crystal & symmetry & case & theory & computed E$_{g}$ [eV] & experimental value \\
\hline
CO$_{2}$ (carbon dioxide) & Pbcn, No. 60 & at 4.5 GPa & DD-r2SCANH & 11.63 & - \\
RuGa$_{2}$ & Fddd, No. 70 & - & B3PW91 & 0.97 & optical gap 0.85 eV (300 K, direct) \\
CaNbB$_{4}$ & P6/mmm, No. 191 & - & r²SCAN & 0.00 & - \\
NaCuIn$_{2}$Se$_{4}$ & I$\bar{4}$2m, No. 121 & on the lattice of AgCuIn2Se4 & r²SCAN & 0.48 & - \\
ordered SnS$_{0.2}$Te$_{0.8}$ & R$\bar{3}$m, No. 166 & - & HSE & 0.00 & - \\
MoNi$_{2}$Cu & I4/mmm, No. 139 & - & r²SCAN & 0.00 & - \\
K$_{2}$LaSbTe$_{3}$S & Pm, No. 6 & - & r2SCANh & 2.06 & - \\
TiMnRh2 & Pmmm & - & PBEsol+DMFT & 0.00 & - \\